DFT results

At the DFT-PBEsol level, the yttrium tungsten selenide Y2W2Se9 (P-1, no. 2) (remark: doubtful: the gap is so narrow that the bands may be inverted) shows a hole mass (harmonic mean over directions) of 0.980 m_e.